Simulation summary

According to r2SCAN+rVV10, I4/mcm Ir3Si(110) on Pm-3m Ti3AlN(110) has a W_sep of 6.75 J m-2, a shortest interfacial contact distance of 2.38 angstrom and a work function of Ir3Si minus that of Ti3AlN of 1.51 eV.
At the r2SCAN+rVV10 level, P-3m1 MgBr2(0001) on R-3m NaInS2(10-11) shows a W_sep of 0.181 J m-2, a shortest interfacial contact distance of 2.96 angstrom and an interface dipole potential step ΔV of 0.0402 eV.
At the r2SCAN+rVV10 level, P21/c MoO2(10-1) on Fm-3m Li2O(111), fit 2 (remark: this method failed a lab check: work of separation) shows a W_sep of 0.529 J m-2.
According to r2SCAN+rVV10, P-4m2 AlGaAs2(001) [zincblende (100)] on Fm-3m NaCl(100) has a W_sep of 0.402 J m-2, a shortest interfacial contact distance of 2.94 angstrom and an interface dipole potential step ΔV of 1.06 eV.
At the r2SCAN+rVV10 level, Pmn21 Ag3PSe4(110) on P21/m TiS3(101) shows a W_sep of 0.375 J m-2, a shortest interfacial contact distance of 2.56 angstrom and an interface dipole potential step ΔV of -0.113 eV.
According to r2SCAN+rVV10, P63mc InN(11-20) on I-42d AgAlSe2(101) has a W_sep of 1.17 J m-2, a shortest interfacial contact distance of 1.84 angstrom and an interface dipole potential step ΔV of -0.550 eV.
At the r2SCAN+rVV10 level, Pa-3 PdAs2(100) on Pca21 PtGeSe(100), coincidence cell 2 (remark: this method failed a lab check: work of separation) shows a W_sep of 1.98 J m-2.
At the r2SCAN+rVV10 level, Fm-3m TaN(100) on P-43m Cu3VSe4(110) (remark: this method failed a lab check: work of separation) shows a W_sep of 0.983 J m-2.
At the r2SCAN+rVV10 level, P-4m2 AlInP2(100) [zincblende (110)] on Fm-3m MgO(100) shows a W_sep of 0.579 J m-2, a shortest interfacial contact distance of 1.89 angstrom and an interface dipole potential step ΔV of 2.45 eV.
According to r2SCAN+rVV10, P63/mmc Tm(10-10) on I41/a BaMoO4(101) (remark: this method failed a lab check: work of separation) has a W_sep of 4.44 J m-2.
At the r2SCAN+rVV10 level, F-43m ZnS(110) on I-42d CuInS2(110) shows a W_sep of 1.27 J m-2, a shortest interfacial contact distance of 2.29 angstrom and an interface dipole potential step ΔV of -0.0327 eV.
According to r2SCAN+rVV10, Fm-3m Cu(110) on I4/mcm Mo5Ge3(110) has a W_sep of 3.75 J m-2, a shortest interfacial contact distance of 2.35 angstrom and a work function of Cu minus that of Mo5Ge3 of 0.00860 eV.
According to r2SCAN+rVV10, Im-3m Ta(110) on P21/c La2Si2O7(011) (remark: this method failed a lab check: work of separation) has a W_sep of 1.23 J m-2.
According to r2SCAN+rVV10, R-3m NaInSe2(10-14) on F-43m ZnTe(110) has a W_sep of 0.376 J m-2, a shortest interfacial contact distance of 2.52 angstrom and an interface dipole potential step ΔV of -0.976 eV.
According to r2SCAN+rVV10, Pnnm OsP2(101) on Pnnm FeP2(101) has a W_sep of 4.19 J m-2, a shortest interfacial contact distance of 2.25 angstrom and an interface dipole potential step ΔV of 0.319 eV.
At the r2SCAN+rVV10 level, Cmcm ZrTe5(010) on P63/mmc Mg(10-10) shows a W_sep of 0.798 J m-2, a shortest interfacial contact distance of 2.68 angstrom and a work function of ZrTe5 minus that of Mg of 0.926 eV.
According to r2SCAN+rVV10, Fd-3m HfMo2(111) on I41/a BaAu2O4(110) (remark: this method failed a lab check: work of separation) has a W_sep of 5.50 J m-2.
At the r2SCAN+rVV10 level, P63/mmc WS2(0001) on P42/mnm ZnF2(101) shows a W_sep of 0.342 J m-2, a shortest interfacial contact distance of 2.94 angstrom and an interface dipole potential step ΔV of -0.406 eV.
At the r2SCAN+rVV10 level, I41/amd Mo2N(100) on P-6m2 MoP(10-11) shows a W_sep of 3.77 J m-2, a shortest interfacial contact distance of 2.18 angstrom and a work function of Mo2N minus that of MoP of -0.423 eV.
According to r2SCAN+rVV10, P42/nmc ZrO2(100) on P-4m2 InGaAs2(100) [zincblende (110)] has a W_sep of 0.754 J m-2, a shortest interfacial contact distance of 1.82 angstrom and an interface dipole potential step ΔV of -1.41 eV.
At the r2SCAN+rVV10 level, Pm-3m FeRh(100) on Fm-3m Al(100), coincidence cell 3 shows a W_sep of 4.35 J m-2, a shortest interfacial contact distance of 2.39 angstrom and a work function of FeRh minus that of Al of 0.00972 eV.
At the r2SCAN+rVV10 level, I4/mcm Cr5B3(112) on Fd-3m LiGa(111) shows a W_sep of 2.74 J m-2, a shortest interfacial contact distance of 2.21 angstrom and a work function of Cr5B3 minus that of LiGa of 0.796 eV.
At the r2SCAN+rVV10 level, P21/c SrNb2O6(011) on Fd-3m Ge(100), coincidence cell 2 shows a W_sep of 1.06 J m-2, a shortest interfacial contact distance of 1.82 angstrom and an interface dipole potential step ΔV of -1.41 eV.
According to r2SCAN+rVV10, P6422 TaSi2(0001) on I4/mcm Ta2B(001) has a W_sep of 4.69 J m-2, a shortest interfacial contact distance of 2.11 angstrom and a work function of TaSi2 minus that of Ta2B of -0.939 eV.
According to r2SCAN+rVV10, Fd-3m YNi2(100) on Pnma Sb2S3(100) (remark: this method failed a lab check: work of separation) has a W_sep of 3.03 J m-2.
At the r2SCAN+rVV10 level, Sn-terminated Zr2SnC(0001) covered by Cr(110) shows a W_sep of 3.12 J m-2, a work of adhesion (capped at twice the metal surface energy) of 3.12 J m-2, a Young–Dupré contact angle of 90.2 degrees and an interface spacing of 2.40 angstrom.
According to r2SCAN+rVV10, I4/m Ba2CaWO6(110) on C2/m Ga2O3(100) has a W_sep of 1.51 J m-2, a shortest interfacial contact distance of 2.03 angstrom and an interface dipole potential step ΔV of -1.69 eV.
At the r2SCAN+rVV10 level, Pm-3m LaZn(110) on F-43m SiC(110) (remark: this method failed a lab check: work of separation) shows a W_sep of 2.85 J m-2.
At the r2SCAN+rVV10 level, Fm-3m NaCl(100) on Cmce Ba5Sb4(001), fit 2 shows a W_sep of 0.305 J m-2, a shortest interfacial contact distance of 3.04 angstrom and an interface dipole potential step ΔV of -0.0290 eV.
According to r2SCAN+rVV10, P63/mmc MoSe2(0001) on R3m GeTe(11-20) has a W_sep of 0.292 J m-2, a shortest interfacial contact distance of 3.53 angstrom and an interface dipole potential step ΔV of 0.0465 eV.
According to r2SCAN+rVV10, R-3m SrCN2(01-12) on P31c Si3N4(10-10) has a W_sep of 1.93 J m-2, a shortest interfacial contact distance of 1.76 angstrom and an interface dipole potential step ΔV of -2.74 eV.
According to r2SCAN+rVV10, P6/mmm YSi2(11-20) on I4122 CdAs2(100) (remark: this method failed a lab check: work of separation) has a W_sep of 0.922 J m-2.